First-principles data

compound; symmetry; case; theory; remark; result
scandium trialuminide; Pm-3m; L12 structure, in biaxial tension in (100), equal strains in the plane, free along its normal; r2SCAN meta-GGA; -; "ε_zz at ε_xx = ε_yy = 0.8% -0.3 %; ε_zz at ε_xx = ε_yy = 2% -0.8 %; ε_zz at ε_xx = ε_yy = 4% -1.7 %; ε_zz at ε_xx = ε_yy = 6% -2.7 %; ε_zz at ε_xx = ε_yy = 8% -3.9 %"
zirconium nitride; Fm-3m; in shear on (111) along [-1-12], other stresses relaxed; r2SCAN meta-GGA; past the first instability in r2SCAN; "ε_⊥ (normal to the slip plane) at shear strain γ = 21% 4.4 %; ε_⊥ (normal to the slip plane) at shear strain γ = 22.8% 5.2 %; ε_⊥ (normal to the slip plane) at shear strain γ = 24.5% 5.9 %; ε_⊥ (normal to the slip plane) at shear strain γ = 26.2% 6.7 %; ε_⊥ (normal to the slip plane) at shear strain γ = 28% 7.4 %"